{"formula": "adlayer of Cp on Si-terminated TaSi2(10-12)", "case": "1.53 nm² cell", "xc": "rev-vdW-DF2", "electron work function at a surface coverage of 4.6 nm⁻² [eV]": 4.06, "q_Bader per adsorbate (average, 4.6 nm⁻²) [e]": -0.73, "electron work function at a surface coverage of 5.2 nm⁻² [eV]": 3.97, "q_Bader per adsorbate (average, 5.2 nm⁻²) [e]": -0.63, "electron work function at a surface coverage of 5.9 nm⁻² [eV]": 3.88, "q_Bader per adsorbate (average, 5.9 nm⁻²) [e]": -0.77}
{"formula": "amorphous indium gallium zinc oxide with an atomic ratio of In:Ga:Zn = 2:3:1", "case": "In atom (bonded to 6 O; 2.42 Å from the defect) at an O vacancy holding two H (charge 0; as two H on metals; the missing O was bonded to 2 In, 1 Ga and 1 Zn; nearest metals In at 1.8 Å, Ga at 2.1 Å, Zn at 2.4 Å, In at 2.4 Å and In at 3.4 Å)", "xc": "LAK on r2SCAN geometries", "remark": "such values missed their lab check, which had only other elements; a learned potential made the glass", "¹¹⁵In quadrupolar coupling constant C_Q [MHz]": -286}
{"formula": "*SiIOH → *SiOH + *I on t-MoSi2(112) (tetragonal phase, Si-terminated)", "xc": "rev-vdW-DF2", "remark": "not checked against measurements; the surface itself rearranges", "ΔE_rxn (species adsorbed separately) [eV]": -0.24}
{"formula": "S + Pd system (two neutral atoms in free space)", "case": "lowest electronic state found, relative to the separate atoms", "xc": "scalar-relativistic LDA", "remark": "not checked against measurements", "interaction potential at an internuclear distance of 1.2 Å [eV]": 35.09, "interaction potential at an internuclear distance of 1.3 Å [eV]": 20.15, "interaction potential at an internuclear distance of 1.4 Å [eV]": 10.66, "interaction potential at an internuclear distance of 1.5 Å [eV]": 4.591, "interaction potential at an internuclear distance of 1.6 Å [eV]": 0.739, "interaction potential at an internuclear distance of 1.8 Å [eV]": -3.025}
{"formula": "reaction [SiF4(OH)(H2O)]⁻ + HF ⇌ [SiF5(H2O)]⁻ + H2O in aqueous solution", "xc": "PBE0-D3(BJ)/SMD//B3LYP-D4 with 12 explicit outer waters", "remark": "not checked against measurements, and ωB97M-V/SMD's mean absolute error on binding constants is 1.8 log units", "base-10 logarithm of the equilibrium constant at 25 °C": 5.8}
{"formula": "the second transition state in the aqueous cleavage of the Ge-O bond of Ge(OH)3-OGe(OH)3 (a cluster model of GeO2) by H2SO4", "case": "3 further explicit waters, etchant at 1 mol/L, its parts already together, associative path; at this point: H transfer", "xc": "ωB97M-V/SMD//B3LYP-D4", "Wiberg bond index (WBI) for the Ge-O bond to the departing group": 0.52, "IAO atomic charge at the Ge centre [e]": 1.75, "IAO atomic charge on the departing O atom [e]": -0.83}
{"formula": "non-crystalline In2O3", "case": "O atom (neighbours In at 2.03 Å (which has 5 O), In at 2.19 Å (6 O), In at 2.21 Å (6 O), In at 2.22 Å (5 O); 2.58 Å from the defect) at an O vacancy (charge +2; the missing O was bonded to 4 In; nearest metals In at 1.9 Å, In at 2.3 Å, In at 2.6 Å, In at 2.8 Å and In at 3.0 Å)", "xc": "LAK ΔSCF on r2SCAN geometries", "remark": "not checked against measurements; a learned potential made the glass; without the cell's charged background, about 0.2 eV higher per unit of positive charge", "oxygen 1s core-level binding energy minus its mean value in the film without defects [eV]": 0.85}
{"formula": "amorphous indium gallium zinc oxide with an atomic ratio of In:Ga:Zn = 1:1:4", "case": "Ga atom (bonded to 4 O; 3.70 Å from the defect) at an O vacancy holding one H (charge +1; as H on metal; the missing O was bonded to 1 In, 1 Ga and 1 Zn; nearest metals In at 1.8 Å, Zn at 2.5 Å, Ga at 2.6 Å, In at 3.2 Å and Zn at 3.4 Å)", "xc": "LAK on r2SCAN geometries", "remark": "such values missed their lab check; a learned potential made the glass", "nuclear quadrupole coupling constant C_Q of ⁷¹Ga [MHz]": 8.3}